First-principles data

With r²SCAN shifted to the HSE06 gap, we obtain for K2Pb(SeO3)2 [R-3m] a RI at 589 nm (polarization ⊥ c) of 1.92 and a refractive index along the c axis at 589 nm of 1.79.
Calculations on CaAuZn2Sn [I4mm] with r2SCAN meta-GGA yield an ε_2 at 0.5 eV excluding the intraband (Drude) term of 21, an ε_2 at 0.75 eV excluding the intraband (Drude) term of 17, an ε_2 at 1 eV excluding the intraband (Drude) term of 8.9, an ε_2 at 1.25 eV excluding the intraband (Drude) term of 8.1, an ε_2 at 1.5 eV excluding the intraband (Drude) term of 15 and an ε_2 at 2 eV excluding the intraband (Drude) term of 21.
With r2SCAN meta-GGA, we obtain for Y3Pd4Sn [Pm] a 4d-projected electron count per Y site in the occupied bands of 1.9, a centroid of the occupied Y 4d PDOS (E_F = 0) of -2.42 eV, a 4d-projected electron count per Pd site in the occupied bands of 9.3, a centroid of the occupied Pd 4d PDOS (E_F = 0) of -3.40 eV, a 5s-projected electron count per Sn site in the occupied bands of 1.4 and a centroid of the occupied Sn 5s PDOS (E_F = 0) of -7.79 eV.
With r²SCAN+rVV10, we obtain for RbAcTe4 [P4/nbm] a distance between nearest tellurium atoms of 2.79 Å, an Ac–Te nearest-neighbor distance of 3.42 Å and a Rb–Te nearest-neighbor distance of 3.77 Å.